Calculated properties

Within r2SCAN meta-GGA, GeSiC2 (space group P-4m2, tetragonal) is found to have a hole mass (harmonic mean over directions) of 0.399 m_e. rock-salt tantalum carbide (space group Fm-3m, cubic) (under 8 GPa) was studied in DFT (PBEsol) (remark: without LO-TO splitting), where its highest zone-center phonon equals 590 cm-1.